Na₂LaBiS₄ [P2/m] by r²SCAN (remark: without LO-TO splitting) => top optical phonon 265 cm-1
In2Al2P3As [R3m], on the lattice of In2Ga2P3As by GGA-PBEsol (remark: without LO-TO splitting) => top optical phonon 433 cm-1
ordered In₀.₂Al₀.₈Sb₀.₈P₀.₂ [Cm] by GGA-PBEsol (remark: without LO-TO splitting) => top optical phonon 392 cm-1
Sc₂IrPd [Cmmm] by optB88-vdW => density of states within about 0.4 eV of the Fermi level 0.601 states/eV per atom